{"formula": "Ti2Ta2P3N", "sg": "#139", "xc": "LDA", "remark": "doubtful: the cell and its end members may not have kept one structure", "mixing enthalpy with respect to P4/mmm TaTiN2 and P4/mmm TaTiP2 [meV/atom]": 205.3}